Crystal, Space group, Method, Result
AgCl8Na2Pa, P2/m, r²SCAN+rVV10, energy above hull 60 meV/atom; cohesive energy 3.77 eV/atom; density 3.37 g/cm³; formation energy with spin-orbit coupling -1.875 eV/atom
K6MnS4, P6_3mc, r²SCAN+rVV10, energy above hull 0.0 meV/atom; cohesive energy 3.26 eV/atom; density 2.19 g/cm³